Simulation summary

formula, case, functional, remark, nuclear quadrupole coupling constant C_Q of ¹⁷O [MHz]
InGaZnO4 quenched into the amorphous state at 270 K ps⁻¹, "O atom (bonded to 2 In and 1 Ga; 1.85 Å from the defect) at an O vacancy holding two H (charge +2; as one H on metal and a hydroxyl; the missing O was bonded to 2 Ga and 1 Zn; nearest metals Ga at 1.8 Å, Zn at 1.9 Å, Ga at 2.4 Å, In at 2.8 Å and Zn at 3.6 Å)", LAK on r2SCAN geometries, "such values missed their lab check; a learned potential made the glass; includes a lasting rearrangement of the glass; the sign means little, as η is near 1", -2.28